Calculated properties

| Formula | Space group | Case | Theory | Result | experimental value |
|---|---|---|---|---|---|
| lutetium nickel borocarbide | I4/mmm, tetragonal | (001) biaxial strain, ε = +1.5% | DFT (PBEsol) | cell length a 3.483 Å; c 10.32 Å; mass density 8.653 g/cm^3; mean nearest-neighbour distance 1.840 Å; shortest center-to-vertex distance in the Ni coordination polyhedron 2.053 Å; distance from nickel to the furthest atom in its first coordination sphere 2.053 Å | unstrained LuNi2B2C (I4/mmm): a = 3.462 Å (298 K) |
| NbTi2N3 | Immm, orthorhombic | under uniaxial strain of +0.75% in the [100] direction | DFT (PBE) | cell length a 3.063 Å; lattice constant b 4.308 Å; c 9.130 Å; mass density 6.358 g/cm^3; mean nearest-neighbour distance 2.132 Å; shortest center-to-vertex distance in the Ti coordination polyhedron 2.122 Å | - |
| alpha-germanium telluride | - | external pressure of 4 GPa | DFT (PBE) | cell length a 4.134 Å; c 10.32 Å; mass density 6.529 g/cm^3; mean nearest-neighbour distance 2.824 Å; shortest center-to-vertex distance in the Ge coordination polyhedron 2.824 Å; distance from germanium to the furthest atom in its first coordination sphere 2.824 Å | GeTe (R3m) at ambient pressure: density = 6.19 g/cm³ (298 K); GeTe (rhombohedral, R3m) at ambient pressure: a = 4.17, c = 10.71 Å |
| cadmium chloride | - | free-standing 2D crystal | DFT (PBEsol) | cell length a 3.815 Å; mean nearest-neighbour distance 2.630 Å; separation of the outermost nuclei along the surface normal 2.876 Å | - |